DFT results

diamond cubic Si [Fd-3m], Au on Si's site next to Sb on Si's site, net spin 1 μB at charge +1 and 2 μB at charge 0 | DFT-HSE06 (remark: the spin is unsure; such values missed their lab check) | relaxation energy in charge state +1, from the equilibrium geometry of charge state 0 0.11 eV | HR factor, q = +1, starting at the q = 0 geometry 6.9 | effective phonon energy ħΩ in charge state +1, along the +1/0 configuration coordinate 16 meV | relaxation energy in charge state 0, from the equilibrium geometry of charge state +1 0.12 eV | HR factor, q = 0, starting at the q = +1 geometry 7.4 | effective phonon energy ħΩ in charge state 0, along the +1/0 configuration coordinate 17 meV
gas-phase reaction SnH2 → Sn + H2 | transition-state theory on ωB97M(2)//ωB97M-V (remark: not checked against measurements; the products need a change of spin) | log10 of the high-pressure-limit rate constant in s⁻¹ at 200 °C -2.0 | log10 of the high-pressure-limit rate constant in s⁻¹ at 300 °C 0.7 | log10 of the high-pressure-limit rate constant in s⁻¹ at 400 °C 2.5
aqueous cleavage of the Si-Cl bond of Si(OSiH3)2(OH)-Cl (a cluster model of SiO2 with leftover Cl) by F⁻, plus 3 explicit H2O, etchant conc. 1 M, proceeding associatively | ωB97M-V/SMD//B3LYP-D4 (remark: this method missed its lab check) | G_rel of the reactant complex (RC) at 25 °C, with the infinitely separated reactants set to zero 20.0 kJ/mol | Gibbs free energy change at 25 °C from the separated reactants to transition state 1 (Si-F bond-forming step) 23.0 kJ/mol | free energy of the adduct intermediate relative to the isolated reactants at 25 °C -14.0 kJ/mol | Gibbs energy of the Si–Cl cleavage transition state (TS2) at 25 °C measured from the reactants at infinite separation -7.7 kJ/mol | Gibbs free energy of the product complex relative to the separated reactants at 25 °C -53.3 kJ/mol
Ge–Re pair (neutral atoms, isolated), lowest unrestricted SCF solution located | scalar-relativistic r2SCAN | net number of unpaired electrons at 0.8 Å 1 | net number of unpaired electrons at 0.9 Å 1 | net number of unpaired electrons at 1 Å 1 | net number of unpaired electrons at 1.1 Å 1 | net number of unpaired electrons at 1.2 Å 1 | net number of unpaired electrons at 1.3 Å 3